First-principles data

When CHOH/Ru(0001) precovered with dmbd at a density of 1.3 nm⁻² (1.59 nm² cell, dmbd: 2,3-dimethylbutadiene) is calculated with RPBE//rev-vdW-DF2 (remark: the same calculation in rev-vdW-DF2 missed its lab check on clean surfaces; an adsorbed state may be short-lived), the E_form (ref. CH₄(g), H₂O(g), H₂(g)) is 2.08 eV. We ran HSE06 hybrid DFT on O interstitial near the SiO₂–Si(110) interface (d = 1.7 Å into Si, interface 1, q = 0: bonded to 2 Si, q = -2: bonded to 2 Si, E_F at VBM of Si, referenced to O₂ molecules) (remark: one site in one model; its rebonding leaves an atom further out short of a bond; its depth differs with its charge; not checked against measurements) and found that its defect formation energy E_f for q = -1 is 0.70 eV and its defect formation energy E_f for q = -2 is 1.65 eV.